CCSD(T)//ωB97X-D3(BJ) gives the gas-phase ion-pair formation e⁻ + SiF3(NH3) → SiF2(NH3)⁺ + F⁻ + e⁻ (remark: not checked against measurements) a thermochemical threshold energy at 0 K of 8.94 eV.
ωB97M-V//ωB97X-D3(BJ) predicts that the gas-phase dissociative electron attachment e⁻ + WF5(NEt2) → WF4(NEt2)⁻ + F (remark: not checked against measurements) has a thermochemical threshold energy at 0 K of 2.85 eV.
PBE0-D3(BJ)//ωB97X-D3(BJ) predicts that the dissociative (e,2e) ionization of gas-phase Hf(NH2)3 to NH2⁺ and neutral Hf(NH2)2 (remark: not checked against measurements; the spin-orbit correction may lower a closed shell slightly too much) has a thermochemical threshold energy at 0 K of 15.48 eV.
PBE0-D3(BJ)//ωB97X-D3(BJ) predicts that the gas-phase dissociative electron attachment e⁻ + InH(NMe3) → In(NMe3) + H⁻ (remark: not checked against measurements) has a thermochemical threshold energy at 0 K of 1.90 eV.
r2SCAN-D4//ωB97X-D3(BJ) gives the gas-phase dissociative ionization e⁻ + SiF3(acac) → SiF3 + acac⁺ (rearranged) + 2 e⁻ (acac: acetylacetonato) (remark: not checked against measurements) a thermochemical threshold energy at 0 K of 13.02 eV.
r2SCAN-D4//ωB97X-D3(BJ) gives the dissociation of an isolated InH3(AsH3) molecule into InH2(AsH3) and H⁻ upon capture of a free electron (remark: not checked against measurements) a thermochemical threshold energy at 0 K of 2.29 eV.
CCSD(T)//ωB97X-D3(BJ) gives the gas-phase dissociative electron attachment e⁻ + CH2=CMeCOOMe → CH3C(CH2)CO⁻ + OCH3 (parent molecule: methyl methacrylate) (remark: not checked against measurements; a ground state's spin is unsure) a thermochemical threshold energy at 0 K of 3.72 eV.
ωB97M-V//ωB97X-D3(BJ) gives the gas-phase ion-pair formation e⁻ + SnMe3(CH2SiMe3) → SnMe3⁻ + CH2SiMe3⁺ (rearranged) + e⁻ (remark: not checked against measurements) a thermochemical threshold energy at 0 K of 7.83 eV.
PBE0-D3(BJ)//ωB97X-D3(BJ) predicts that the AlHCl⁺ + F + 2e⁻ channel in electron ionization of gaseous AlHFCl (remark: not checked against measurements) has a thermochemical threshold energy at 0 K of 13.99 eV.
ωB97M-V//ωB97X-D3(BJ) gives the electron-induced dipolar dissociation of gaseous SnFBr into Br⁻ and SnF⁺ (remark: not checked against measurements) a thermochemical threshold energy at 0 K of 7.38 eV.
B2GP-PLYP-D3(BJ)//ωB97X-D3(BJ) gives the dissociation of an isolated ZrClBr2 molecule into ZrBr2 and Cl⁻ upon capture of a free electron (remark: not checked against measurements) a thermochemical threshold energy at 0 K of 1.75 eV.
r2SCAN-D4//ωB97X-D3(BJ) predicts that the gas-phase ion-pair formation e⁻ + SiHFI → SiHF⁺ + I⁻ + e⁻ (remark: not checked against measurements) has a thermochemical threshold energy at 0 K of 8.48 eV.